First-principles data

Mg3Ga3Al(1 0 0) (space group #44) by DFT (r2SCAN) → surface energy 0.70 J/m2
Nb4SiSb2 (space group #140) by r2SCAN+rVV10 → plasma frequency along a 2.69 eV, plasma frequency along b 2.69 eV, plasma frequency along c 3.83 eV, highest plasma frequency of any direction 3.83 eV
Mg2Pd7Hg3 (space group #139) by DFT (r2SCAN) → volume 16.4 Å³/atom
Ag2HgSnTe4 (space group #121) by DFT (r2SCAN) → magnetic moment 0.00 μB/atom
MnCo5Al4 (space group #166) by phonons alone in PBEsol, with the spins held in order, at 300 K → phonon-limited resistivity at 300 K 47.36 μΩ cm, phonon-limited mean free path of electrons at 300 K 6.6 nm
kieserite-type NiSeO4·H2O by r2SCAN+U → largest atomic moment 1.72 μB, magnetisation 0.00 T, lead of parallel spins over the best other order -4 meV per magnetic atom
Ba4Ge2Te5Se3 (space group #1) by r2SCAN+rVV10 → formation energy -1.39 eV/atom
columbite-type CaNb2O6 by DFT-PBEsol → density 4.78 g/cm³, energy above competing phases -20 meV/atom [measured: density 4.7 g/cm³ (orthorhombic, single crystal, directly measured, not X-ray, direct density measurement)]
CaCoC (space group P21/c) by DFT (r2SCAN) → volume 14.3 Å³/atom
YRhGa3Ge (space group #139) by r2SCAN, from the Fermi surface → mean plasma frequency 4.34 eV
PdSbTe (space group #198) by rev-vdW-DF2 → density 8.19 g/cm³, energy above competing phases -30 meV/atom, states at Fermi level 0.46 per eV per atom
spinel CdAl2S4 by phonons at Γ and the response to a field (r2SCAN) → static permittivity, as AMSET was given it 10.7, polar phonon's effective energy 48 meV
NaNdBr4 (space group P2/c) by the Bethe-Salpeter equation (on r2SCAN's bands) → binding energy of the lowest singlet exciton by the Bethe-Salpeter equation 1.279 eV, height of the lowest singlet exciton above the lowest triplet 213.8 meV, best-polarised oscillator strength of the first bright exciton 0.4 per nm³, total oscillator strength of the first bright exciton 0.12 per nm³, separation of the lowest singlet from the first that isn't dark 24 meV, height of the first bright exciton above the lowest singlet 320 meV
Sc4SbTe3 (space group #164), spin-orbit: if heavy by the Boltzmann equation for a metal (r2SCAN, scaled by Ziman's formula, with PBEsol's spin-orbit correction) → phonon-limited resistivity at 77 K by Ziman's formula in r2SCAN, with any correction for spin-orbit coupling 7.27 μΩ cm
Ti2Sn3O10 (space group #113) by G0W0 with the Bethe-Salpeter equation (from r2SCAN) → calculated optical gap by G0W0 and the Bethe-Salpeter equation 3.19 eV, energy of the lowest direct exciton by G0W0 and the Bethe-Salpeter equation 3.19 eV, calculated binding energy of the exciton that the optical gap counts 0.30 eV
InHf3N2 (space group #187) by DFT (r2SCAN) → calculated band gap 0.00 eV
Na2AsTe2 (space group #19) by r2SCAN+rVV10 → bulk modulus 21 GPa
MgZn2S3 (space group #36) by AMSET without the carriers' screening of phonons (r2SCAN's bands fitted to HSE06's, with spin-orbit coupling) → mobility of electrons at 600 K by AMSET 62 cm²/(V s), peak power factor with electrons at 600 K by AMSET 3.3 μW/(cm K²), Seebeck coefficient with 10¹⁹ electrons per cm³ at 600 K by AMSET -202 μV/K, peak figure of merit with electrons at 600 K for an assumed lattice 0.17, mobility of electrons at 600 K by AMSET along the second-best axis 62 cm²/(V s), rate at which polar phonons scatter electrons in the pure crystal at 600 K 110.1 per ps
K5Na3Ta5Nb3O24 (space group P1), (011) surface by DFT (r2SCAN) → surface energy 1.19 J/m2
RbCa2Nb3O10 (space group P4/mmm) by hybrid DFT (HSE06) → calculated least direct gap 3.60 eV, density 4.38 g/cm³, energy above competing phases 40 meV/atom
Rb2NaBiF6 (space group Fm-3m) by DFT (r2SCAN) → density 4.74 g/cm³, energy above competing phases 16 meV/atom, cohesive energy 3.85 eV/atom
SrCu2SiSe4 (space group #23) by DFT (r2SCAN) → formation energy -0.84 eV/atom
Rh2Sn (space group Pnma) by vdW-DF3-opt2 → formation energy -0.34 eV/atom
Ag2GaBSe4 (space group #1), no spin by r2SCAN+rVV10 → volume 21.4 Å³/atom
Li2Sn2Se3 (space group #15) by DFT (r2SCAN) → shear modulus 14 GPa, Young's modulus 32 GPa
Sc3Au4Ga7 (space group C2/m) by DFT (r2SCAN) → calculated band gap 0.00 eV
Ge4SiSe6 (space group #9) by r2SCAN+rVV10 → calculated band gap 1.40 eV
La3GaSe6 (space group Cmc21), (221) surface by r2SCAN+rVV10 → surface energy 0.61 J/m2
Ba2In2O5 (space group #46), gap: own, wavelength: 589, thickness: 500 by DFT (r2SCAN) → calculated height of the onset of absorption above the band gap 0.82 eV, calculated Kane energy of the transition across the least direct gap 0.00 eV, refractive index at 589 nm 2.06, birefringence at 589 nm 0.095
LaIn3 (space group #221) by anisotropic Eliashberg theory in r2SCAN → superconducting temperature by anisotropic Eliashberg theory in r2SCAN 1.5 K [measured: superconducting temperature 0.71 K (L1_2)]
Sr2Rh12Sn7 (space group #174) by DFT (r2SCAN) → calculated band gap 0.00 eV
LaWN3 (space group #161) by DFT (r2SCAN) → magnetic moment 0.00 μB/atom